First-principles data

We ran r²SCAN on Sc3HfCu2(110) surface in P4/mmm (6.8 Å film) and found that its surface energy per unit area is 1.47 J m-2. When the (110) surface of Y3Ag2Al in P4/mmm (5.0 Å film) is calculated with GGA-PBEsol, the surface energy per unit area is 1.18 J m-2. When Pd5Ag7(100) surface in C2/m (19.3 Å film) is calculated with SevenNet-0 (machine-learned potential), the surface energy per unit area is 1.19 J m-2. We ran r²SCAN on Sc3Pd2Cu(110) surface in P4/mmm (9.2 Å film) and found that its surface energy per unit area is 1.32 J m-2. We ran r²SCAN on the (101) surface of Mn2FeB2 in P4/mbm (9.0 Å film) (remark: doubtful) and found that its surface energy per unit area is 3.02 J m-2. We ran HISS on In4GaPAs4(010) surface in Cm (8.4 Å film) (remark: doubtful: it includes the strain energy of another functional's geometry) and found that its surface energy per unit area is 0.64 J m-2. We ran GGA-PBEsol on the (110) surface of BaAgAlH6 in F-43m (8.1 Å film) and found that its surface energy per unit area is 0.35 J m-2. When In3Ga2P5(100) surface in I-4m2 (6.0 Å film) is calculated with DFT-LDA (remark: doubtful: it includes the strain energy of another functional's geometry), the surface energy per unit area is 0.89 J m-2. When Sr5Se4Te(001) surface in I4/m (6.3 Å film) is calculated with BEEF-vdW (remark: doubtful: it includes the strain energy of another functional's geometry), the surface energy per unit area is 0.37 J m-2. When HfAlC2(110) surface in P4/mmm (13.5 Å film) is calculated with GGA-PBEsol, the surface energy per unit area is 1.44 J m-2. We ran GGA-PBEsol on Ta2WMo(110) surface in P4/mmm (6.8 Å film) and found that its surface energy per unit area is 3.17 J m-2. When KNaTl2O2(010) surface in Cm (7.1 Å film) is calculated with HISS (remark: doubtful: it includes the strain energy of another functional's geometry), the surface energy per unit area is 0.22 J m-2. We ran PET-MAD-S 1.6 (machine-learned potential) on Cd2SPo(110) surface in I-42d (8.9 Å film) and found that its surface energy per unit area is 0.33 J m-2. When Mg2SiO4(001) surface in Fddd (8.1 Å film) is calculated with HSE, the surface energy per unit area is 1.18 J m-2. We ran MACE-MPA-0 (machine-learned potential) on PdIn2(100) surface in I4/mcm (13.1 Å film) and found that its surface energy per unit area is 0.76 J m-2. We ran HSE12s on Au5Zn2Al2(001) surface in C2/m (10.4 Å film) (remark: doubtful: it includes the strain energy of another functional's geometry) and found that its surface energy per unit area is 0.67 J m-2.